compound	space group	method	result
Tl3Mn2GeCl9	P-3m1	HSE06	calculated minimum direct band gap 3.86 eV; calculated band-gap energy (incl. SOC) 3.37 eV
SrCaFeNbO6	F-43m	HSE06	calculated minimum direct band gap 3.58 eV
NaReH2Cl8	P-1	HSE06	calculated minimum direct band gap 0.92 eV
Cu2InAlSe4	I-4	HSE06	calculated minimum direct band gap 1.47 eV; calculated band-gap energy (incl. SOC) 1.44 eV